{"formula": "(110) IrRhZnSn surface", "sg": "F-43m, No. 216", "case": "film thickness 6.6 Å", "xc": "TM", "electronic density of states near the Fermi level (within about 0.2 eV) [states/eV per atom]": 0.614}
{"formula": "Nb2Sn3", "sg": "Cmce", "case": "(010) surface, 10.1 Å film", "xc": "PBEsol", "electronic density of states near the Fermi level (within about 0.2 eV) [states/eV per atom]": 0.564}
{"formula": "(100) NiAu2In surface", "sg": "I4/mmm, No. 139", "case": "film thickness 4.0 Å", "xc": "HISS", "electronic density of states near the Fermi level (within about 0.2 eV) [states/eV per atom]": 0.416}
{"formula": "(010) LaNi2Al5 surface", "sg": "Immm, No. 71", "case": "film thickness 7.0 Å", "xc": "r2SCAN", "electronic density of states near the Fermi level (within about 0.2 eV) [states/eV per atom]": 0.496}